Simulation summary

harmonic transition-state theory on rev-vdW-DF2 predicts that the reaction N2* → 2 N* on Si-terminated C54-TiSi2(111) (remark: this method missed its lab check on barriers) has a log10 of the forward rate constant in s⁻¹ (200 °C) of 4.1, a log10 of the forward rate constant in s⁻¹ (300 °C) of 5.4, a log10 of the forward rate constant in s⁻¹ (400 °C) of 6.3, a log10 of the backward rate constant in s⁻¹ (300 °C, per site at unit coverages) of -12.2 and a log10 of the reaction probability per collision from the gas (300 °C) of -7.4.